{"compound": "Sr3Ru2Sn7", "space_group": "Cmmm", "system": "119Sn Mössbauer spectrum", "method": "r2SCAN meta-GGA", "site-averaged isomer shift δIS (CaSnO3 or SnO2 reference) [mm/s]": 2.13}